Calculated properties

Task: estimate the r²SCAN result for bismuth replacing germanium in Si4C2SnGe [Pm] (1 in 4).
Answer: total magnetization of the cell 0.946 μB and maximum site-projected spin moment 0.173 μB

Task: estimate the PBEsol result for a neutral missing zinc atom in ZnGeN2 [P3m1] (36-atom cell) (remark: doubtful).
Answer: total magnetization of the cell 0.145 μB and maximum site-projected spin moment 0.031 μB